crystal	system	theory	remark	Δ_rG(25 °C) [kJ/mol]
the aqueous reaction HF + [B(OH)4]⁻ → H2O + [BF(OH)3]⁻	undissociated molecules at 1 mol/L in pure water, no explicit solvent	PBE0-D3(BJ)/SMD//B3LYP-D4	ωB97M-V favors borates' fluorination far too much, to judge by measurements; the continuum hydrates HF too weakly	-55.5